## CsSrCuF6 in Imma, #74
r²SCAN results
dNN(Cu–F): 1.88 Å
dNN(Sr–F): 2.35 Å
dNN(Cs–F): 2.92 Å

## LiHgPS4 in I-4
HSE06 results
calculated band gap: 3.4 eV

## La3Ga4Al7 in C2/m, #12
r²SCAN results
400–700 nm absorption cross section per volume of a sphere in water in the small-particle limit: 11 μm²/μm³
700–1350 nm absorption cross section per volume of a sphere in water in the small-particle limit: 3.5 μm²/μm³

## La2Au4GaGe3 in P-4m2, #115
r²SCAN results
g(EF): 0.37 per eV per atom

## CoIr4Ga3 in I4/mmm, #139
r²SCAN results
dNN(Ir–Ga): 2.58 Å
dNN(Co–Ir): 2.61 Å

## HfAu3 in I4/mmm, #139
r²SCAN results
width of the photon-energy range with hyperbolic dispersion: 0.00 eV
mean imaginary part of the interband dielectric function from 800 to 2500 nm: 32

## FePtCl6·6H2O in P-1
HSE06 results
largest magnitude of the magnetisation integrated over one Fe-centred atomic sphere: 3.51 Bohr magnetons

## Ti3TaW in C2/m, #12
r²SCAN results
dNN(Ti–W): 2.64 Å
smallest titanium–titanium separation d_min: 2.67 Å
dNN(Ta–W): 2.79 Å

## Na10YbSn12 in I-43m, 119Sn Mössbauer spectrum
r²SCAN results
isomeric shift of Sn referred to CaSnO3 or SnO2: 2.26 mm/s
Mössbauer quadrupole splitting of tin: 0.79 mm/s
Vzz(Sn): -8.87 ×10²¹ V/m²
η of the EFG at Sn: 0.67

## Zr2Mo in Cmcm
r²SCAN results
g(EF): 1.02 per eV per atom

## CsKCaCl4 in I4mm, #107
r²SCAN+rVV10 results
E(VB) − E(VB−1): 0.00 eV

## YCu2Sn in P63/mmc, #194
r²SCAN results
L* value: 73
CIE a*: -2
color parameter b*: -9
chroma (C*ab): 9

## MnSn3 in P-1, #2
r²SCAN results
plasma frequency ωp: 3.69 eV
rms Fermi velocity ⟨v_F²⟩^(1/2): 5.09 ×10⁵ m/s
bulk resistivity × electron mean free path: 20.0 ×10⁻¹⁶ Ω m²
minimum unscreened plasma frequency: 2.61 eV
ħω_p (max): 4.45 eV
figure of merit ρλ along the optimal transport axis: 14.2 ×10⁻¹⁶ Ω m²

## Ba3CaU2O9 in P-3m1, #164
r²SCAN+U results
ab-plane effective electron mass: 2.8 m_e
electron effective mass along c: 32 m_e

## Na2SrIrO4 in I-4m2
r²SCAN results
ab-plane effective electron mass: 18 m_e
electron effective mass along c: 42 m_e

## ordered BaMg2Ge0.5Si1.5 in P-4m2, #115
r²SCAN results
V/N: 24 Å3/atom

## CaMgIrSn in Cmc21, #36
r²SCAN results
average net Bader charge per Ca atom: 1.37 e
average net Bader charge per Mg atom: 1.48 e
average net Bader charge per Ir atom: -2.32 e
average net Bader charge per Sn atom: -0.52 e

## La2InBi4 in P-4m2, #115
r²SCAN+rVV10 results
R(450 nm): 51 %
R(550 nm): 52 %
R(633 nm): 50 %
R(650 nm): 50 %

## SrAu3Al3 in Pmmn, #59
r²SCAN results
bare conduction-electron plasma energy Ep: 4.77 eV
lowest of the three principal unscreened plasma energies: 3.54 eV
position of the lowest plasmon resonance: 12.97 eV
−Re(ε)/Im(ε) at a wavelength of 633 nm: 1.1
solar energy absorption of an opaque layer: 32 %
visible light transmission (VLT) through a 10 nm film: 39 %

## Rb2CdFeCl6 in C2/m
r²SCAN+U+rVV10 results
V/N: 26 Å3/atom

## Sr2CuF6 in Cmce, #64
r²SCAN shifted to the HSE06 gap results
direct absorption edge (α = 1 μm⁻¹): 7.61 eV
calculated E_onset − Eg: 2.06 eV
direct absorption edge (α = 10 μm⁻¹): 7.88 eV
direct optical absorption coefficient α at λ = 589 nm: 0.00 per μm
ideal solar cell efficiency for a 0.5 μm thick absorber with direct absorption only: 0.0 %

## Sr2N2F in C2/c, #15
r²SCAN results
Vzz(Sr): -5.28 ×10²¹ V/m²
η of the EFG at Sr: 0.85
Sr quadrupolar coupling constant CQ (absolute value): 38.9 MHz
highest NQR transition frequency for Sr: 6.09 MHz
Vzz(N): -4.62 ×10²¹ V/m²
η of the EFG at N: 0.40

## BaCu8As4 in I4/m, #87
r²SCAN results
imaginary part of the interband dielectric function at 0.5 eV: 32
imaginary part of the interband dielectric function at 0.75 eV: 11
imaginary part of the interband dielectric function at 1 eV: 10
imaginary part of the interband dielectric function at 1.25 eV: 12
imaginary part of the interband dielectric function at 1.5 eV: 17
imaginary part of the interband dielectric function at 2 eV: 13

## Li2TlInS4 in I-4, #82
r²SCAN shifted to the HSE06 gap results
long-wavelength refractive index: 2.30
high-frequency dielectric constant: 5.28
n(589 nm): 2.49
static electronic birefringence: 0.000
birefringence Δn at 589 nm: 0.000
direct absorption edge (α = 1 μm⁻¹): 2.60 eV